{"formula": "parallel bilayer of CdCl2 on GaSe with its upper layer shifted 5/12 of the cell's long diagonal from AbbA AbC stacking", "case": "sites lettered bottom to top, anions in capitals, strained to a common lattice, AbbA BcA at 1/3", "xc": "r2SCAN+rVV10", "remark": "not checked against measurements", "energy difference from the AbbA BcA-stacked bilayer [meV per unit cell]": 7.04, "spacing of the atomic planes bounding the van der Waals gap [Å]": 3.237, "electrostatic potential jump from the vacuum below to the vacuum above [mV]": 52.8}
{"formula": "a bilayer of ZrSSe (S-Zr-Se from the bottom) on GaSe in AbbA CaB stacking", "case": "sites lettered from the bottom, anions in capitals, strained to a common lattice", "xc": "HSE06-D3(BJ) on r2SCAN+rVV10 geometries", "remark": "not checked against measurements; sensitive to the layer spacing, which this method didn't relax", "energy difference from the AbbA BcA-stacked bilayer [meV per unit cell]": 16.49}